DFT results

Crystal	Symmetry	Case	Method	Nearest-neighbor Rh-P distance (charge state -2) [Å]	off-center displacement of Rh (charge state -2) [Å]
Ga3AlP4	P-43m	Rh on Al's site, an ordered alloy	hybrid DFT (HSE06)	2.30	0.19